Within DFT-PBEsol, Ba2SrZn2Ga2 (R-3m) is found to have a density of states N(E) averaged over approximately EF ± 0.2 eV of 0.871 states/eV per atom, a Hill shear modulus of 9.02 GPa, a Young's modulus E in the Hill approximation of 23.18 GPa, a stiffness matrix element C11 of 47.57 GPa, a stiffness matrix element C12 of 6.15 GPa and a stiffness matrix element C13 of 12.78 GPa.